Calculations on melt-quenched amorphous Si₀.₁₆Sb₀.₂₂Te₀.₆₂ with r²SCAN+rVV10 (remark: a learned potential made the glass) yield a material density of 5.138 g cm⁻³, a Young's modulus of 17.8 GPa, a mean coordination of 2.63, an avg. bond length of 2.714 angstrom and an energy of formation of 0.00895 eV per atom. With r²SCAN, we obtain for melt-quenched amorphous Al₀.₈₆Zr₀.₁₄O₁.₅₇ (remark: a learned potential made the glass) a DC dielectric constant of 11.2.